First-principles data

Crystal; Space group; System; Theory; Remark; Result
monoclinic bismuth sulfobromide (BiSBr); No. 11; nanosheet, 1-layer; TASK; -; ionization potential (IP) 6.94 eV
hexagonal CaRu₆P₄; No. 187; neutral interstitial N, 33 atoms per supercell; r2SCAN; -; maximum host-atom displacement Δr_max 0.399 Å
rhombohedral Be₆NiZn; No. 166; (112̄0) face, 3.7 Å thick; HSE06; doubtful: it includes the strain energy of another functional's geometry; γ_surf 1.73 J/m^2
orthorhombic ordered Cd₀.₆Hg₀.₄Se₀.₂Te₀.₈; No. 44; (100) face, 6.8 Å thick; MACE-MPA-0 (machine-learned potential); -; γ_surf 0.15 J/m^2
triclinic Hf₃ZrTi₂N₆; No. 1; neutral vacancy on the Ti sublattice (site 1 of 2), 36-atom cell, chemical potentials of the pure elements; PET-OMAD-S (machine-learned potential); -; formation energy 3.01 eV
Pd2Ag5; C2/c; (001) surface, 3.7 Å film; HSE06; -; calculated electronic band gap 0.00 eV
hexagonal cesium hydride (CsH); No. 194; neutral vacancy on the H sublattice, 36-atom host supercell, Cs-rich regime; SevenNet-l3i5 (machine-learned potential); -; formation energy 0.02 eV
GeSe; -; sheet; TASK; -; "calculated maximum bandgap in the neighbourhood of the Fermi energy 3.229 eV; calculated electronic gap between occupied and empty levels 3.229 eV"
orthorhombic CaPdNiAl₅; No. 44; neutral vacancy on the Ni sublattice, 32-atom cell, chemical potentials of the pure elements; PET-OMat-S (machine-learned potential); -; formation energy 1.84 eV
monoclinic CdBe₂SeS₂; No. 9; -; HSE06; -; "average distance from S to its 2 nearest neighbors 2.146 Å; average distance from Se to its 2 nearest neighbors 2.206 Å"
trigonal Mg₆Pd₂Cu; No. 164; Au at the Cu position, 1 out of 4; r2SCAN; -; DOS within ~0.4 eV of E_F 0.313 states/eV per atom
cubic HfCu₄Zn; No. 216; neutral Hf-on-Cu antisite, 24-atom cell, chemical potentials of the pure elements; r2SCAN; -; formation energy 2.45 eV
rhombohedral Y₂Rh₃Au; No. 166; neutral Y-on-Rh antisite, 24 atoms per supercell; r2SCAN; -; DOS within ~0.4 eV of E_F 0.735 states/eV per atom
hexagonal UCoAl; No. 189; (101̄0) face, 11.2 Å thick; PBEsol; doubtful; magnetic moment 0.42 μ_B/atom
hexagonal YH₃O₃; -; (0001) face, 8.7 Å thick; WC; doubtful: it includes the strain energy of another functional's geometry; γ_surf 0.70 J/m^2
monoclinic YLuNb₂O₈; No. 3; neutral vacancy on the Nb sublattice (site 2 of 2), 24-atom cell, chemical potentials of the pure elements; r2SCAN; -; formation energy 17.49 eV